First-principles data

| Formula | System | Theory | Remark | Highest recoil energy among the slab's fluorine atoms [eV] | Highest recoil energy among the slab's hydrogen atoms [eV] |
|---|---|---|---|---|---|
| structurally rearranged model of a-Si3N4 with F and NH species | one impact of a neutral 15 eV Ar atom, normal incidence, aim point 0.1 Å from the highest-lying Si, line–atom distances 0.69 Å (F, 0.6 Å above top) and 0.10 Å (Si, 0.8 Å below top), 0 K slab | r2SCAN molecular dynamics | one trajectory, not a mean; a learned potential made the glass | 7.14 | 0.15 |